First-principles data

Task: estimate the r2SCAN result for FeMnB [Pnma].
Answer: V/N 9.5 Å³ per atom

Q: What does r2SCAN + spin-orbit coupling give for CsTlTe2 [I4/mcm]?
A: The spin-orbit-induced spin splitting in the valence band is 0.00 meV, the α (VB spin splitting) is 0.00 eV Å, the CB spin splitting is 0.00 meV and the conduction-band spin-splitting coefficient α is 0.00 eV Å.